Computed values

Formula, Symmetry, Functional, Remark, Formation energy per atom [eV per atom], measured
rhombohedral silver bismuth sulfide, "R-3m, No. 166", PBEsol+D3(BJ), doubtful: it includes the strain energy of another functional's geometry, -0.37, "AgBiS2 (phase not stated): formation enthalpy = -118.6 kJ/mol, or -0.3073 eV/atom (298 K, EMF)"
WV3O8, P2/m, r2SCAN+rVV10, doubtful: it includes the strain energy of another functional's geometry, -2.62, -
monoclinic V2MoO8, "C2/m, No. 12", LAK, doubtful: it includes the strain energy of another functional's geometry, -2.34, -
monoclinic K2LaSbTe3S, "Pm, No. 6", PET-OMat-S+D3(BJ) (machine-learned potential), -, -1.10, -
cubic TiScO3, "Pm-3m, No. 221", r2SCAN, -, -2.99, -
tetragonal PtGe4S3Te2, "I4mm, No. 107", SevenNet-0 (machine-learned potential), -, -0.09, -
HfSnSi4CGe5, R3, LDA, doubtful: it includes the strain energy of another functional's geometry, 0.31, -
tetragonal CoNi2Si3, "P4/mmm, No. 123", LAK, doubtful: it includes the strain energy of another functional's geometry, -0.10, -
Cd2SnSiP4, I-4, PBEsol, -, -0.15, -
orthorhombic MgZn3SeTe3, "Amm2, No. 38", PBEsol, -, -0.52, -
rhombohedral Hg4ZnS4Se, "R3m, No. 160", r2SCAN+rVV10, doubtful: it includes the strain energy of another functional's geometry, -0.35, -
AuNi4In, Cmmm, PBEsol, -, -0.02, -
Pb3ZnS4, P4/mmm, optB88-vdW, doubtful: it includes the strain energy of another functional's geometry, -0.63, -
hexagonal Sc4ZnC2Pb, "P-6m2, No. 187", HSE06, -, -0.61, -
tetragonal Zr2WAu, "P4/mmm, No. 123", r2SCAN, -, -0.27, -
monoclinic Au2I4BrCl, "Pm, No. 6", BEEF-vdW, -, -0.24, -
triclinic C10H8Br2I2N2Pd, "P-1, No. 2", rVV10, -, -0.14, -
orthorhombic HfZr2SiO8, "Pmmn, No. 59", GAM, doubtful: it includes the strain energy of another functional's geometry, -2.71, -
orthorhombic MgHgZn3Se5, "Imm2, No. 44", rSCAN, doubtful: it includes the strain energy of another functional's geometry, -0.83, -
hexagonal Cu3Sn, "P6_3/mmc, No. 194", PET-OMAD-S (machine-learned potential), -, -0.02, Cu3Sn (phase not stated): formation enthalpy = -8 kcal/mol
Re3Ge, Pm-3n, rev-vdW-DF2, -, 0.51, -
LuAgTeSe, P2/m, PET-MAD-S 1.6 (machine-learned potential), -, -1.17, -
BaAl2ZrO6, R32, SCAN, doubtful: it includes the strain energy of another functional's geometry, -3.26, -
tetragonal Ti5Co4Pt, "P4/mmm, No. 123", optB88-vdW, doubtful: it includes the strain energy of another functional's geometry, -0.51, -
orthorhombic Ru2Rh3Ag3, "Pmm2, No. 25", SevenNet-l3i5 (machine-learned potential), -, 0.35, -
ScAl6BAs8, P3m1, SevenNet-l3i5 (machine-learned potential), -, -0.39, -
Au4B4TeSSe6, P1, HSE06, -, -0.01, -
cubic LaHg2Cd, "Fm-3m, No. 225", LDA, -, -0.56, -
trigonal Nb2Ir3Ru3, "P-3m1, No. 164", MACE-MPA-0 (machine-learned potential), -, -0.37, -
monoclinic ordered PtS1.25Te0.75, "Pm, No. 6", MS-PBEl, doubtful: it includes the strain energy of another functional's geometry, -0.28, -
trigonal BaRhSeO6, "P312, No. 149", r2SCAN, doubtful, -1.43, -
tetragonal YCo2B2, "I4/mmm, No. 139", r2SCAN-L, doubtful: it includes the strain energy of another functional's geometry, -0.56, -